Q: What does rev-vdW-DF2 give for adsorbed CH<sub>3</sub>CH<sub>2</sub>CHCH on the Si-terminated (011) facet of PtSi (axes chosen so that b < a < c)?
A: The shortest bond from adsorbate C to surface Si is 1.85 Å and the longest C-C bond length within the adsorbate is 1.54 Å.